r²SCAN predicts that TaCo2Al5 in I4/mmm has an electron-phonon resistivity at 300 K of 16.6 μΩ-cm.
r²SCAN gives In3Te2 in R-3m an electron-phonon resistivity at 300 K of 31.7 μΩ-cm.
r²SCAN gives palladium triphosphide (PdP3) in Im-3 an electron-phonon resistivity at 300 K of 92.1 μΩ-cm.
r²SCAN predicts that LiPd6Al in Fm-3m has an electron-phonon resistivity at 300 K of 24.1 μΩ-cm.
r²SCAN predicts that TlY5Te4 in I4/m has an electron-phonon resistivity at 300 K of 38.4 μΩ-cm.
r²SCAN gives HoPt in Pnma an electron-phonon resistivity at 300 K of 20.2 μΩ-cm.
GGA-PBEsol gives SmCo2Ge2 in I4/mmm an electron-phonon resistivity at 300 K of 17.6 μΩ-cm.
r²SCAN predicts that fcc Ca in Fm-3m has an electron-phonon resistivity at 300 K of 6.3 μΩ-cm. In the lab, Ca (Fm-3m) shows a resistivity of 3.42 μΩ cm (under normal conditions).
r²SCAN gives ScIrGe in Pnma an electron-phonon resistivity at 300 K of 98.0 μΩ-cm.
r²SCAN gives BaAu4Ga4 in I4/m an electron-phonon resistivity at 300 K of 38.2 μΩ-cm.
r²SCAN predicts that Ni5GaS in P4/mmm has an electron-phonon resistivity at 300 K of 32.3 μΩ-cm.
GGA-PBEsol gives Nb2BC in Cmcm an electron-phonon resistivity at 300 K of 23.9 μΩ-cm.